First-principles data

Task: estimate the r2SCAN+rVV10 result for K$_{5}$BiCl$_{8}$ in I-4, tetragonal.
Answer: mean Bader basin volume (K) 20.2 Å³, mean Bader basin volume (Bi) 20.2 Å³ and mean Bader basin volume (Cl) 31.6 Å³

Task: estimate the r2SCAN+rVV10 result for CdH$_{2}$I$_{2}$ in I4/mcm, tetragonal.
Answer: mean Bader basin volume (Cd) 21.7 Å³, mean Bader basin volume (H) 9.4 Å³ and mean Bader basin volume (I) 47.4 Å³

Q: What does r²SCAN give for ScNi6Ge4 in P-6m2?
A: The mean Bader basin volume (Sc) is 11.1 Å³, the mean Bader basin volume (Ni) is 12.2 Å³ and the mean Bader basin volume (Ge) is 14.8 Å³.

Task: estimate the r²SCAN result for I$_{2}$O$_{5}$ in P2$_{1}$/c, monoclinic.
Answer: mean Bader basin volume (I) 16.0 Å³ and mean Bader basin volume (O) 15.6 Å³

Q: What does r²SCAN give for Y$_{12}$Pd$_{6}$Bi in Im-3, cubic?
A: The mean Bader basin volume (Y) is 21.4 Å³, the mean Bader basin volume (Pd) is 32.1 Å³ and the mean Bader basin volume (Bi) is 49.0 Å³.

Q: What does r²SCAN give for BaPdIn$_{4}$ in Cmcm, orthorhombic?
A: The mean Bader basin volume (Ba) is 26.9 Å³, the mean Bader basin volume (Pd) is 23.0 Å³ and the mean Bader basin volume (In) is 26.6 Å³.

Task: estimate the r2SCAN+rVV10 result for V3WTe7Se in R3m.
Answer: mean Bader basin volume (V) 11.3 Å³, mean Bader basin volume (W) 16.9 Å³, mean Bader basin volume (Te) 32.0 Å³ and mean Bader basin volume (Se) 27.8 Å³

Task: estimate the r²SCAN result for La4RhGe in C2/c.
Answer: mean Bader basin volume (La) 28.9 Å³, mean Bader basin volume (Rh) 26.2 Å³ and mean Bader basin volume (Ge) 34.5 Å³

Task: estimate the r²SCAN result for Ti$_{4}$Pd$_{5}$Al in Pmmm, orthorhombic.
Answer: mean Bader basin volume (Ti) 10.7 Å³, mean Bader basin volume (Pd) 20.1 Å³ and mean Bader basin volume (Al) 9.5 Å³

Q: What does r²SCAN give for Sr$_{6}$ZnGa in I4/mmm, tetragonal?
A: The mean Bader basin volume (Sr) is 38.7 Å³, the mean Bader basin volume (Zn) is 49.1 Å³ and the mean Bader basin volume (Ga) is 53.4 Å³.

Task: estimate the r²SCAN result for Zn$_{7}$Sb$_{2}$O$_{12}$ in C2/c, monoclinic.
Answer: mean Bader basin volume (Zn) 9.8 Å³, mean Bader basin volume (Sb) 8.9 Å³ and mean Bader basin volume (O) 12.6 Å³

Q: What does r²SCAN give for Sc$_{2}$CoGe$_{2}$ in C2/m, monoclinic?
A: The mean Bader basin volume (Sc) is 11.7 Å³, the mean Bader basin volume (Co) is 15.6 Å³ and the mean Bader basin volume (Ge) is 23.0 Å³.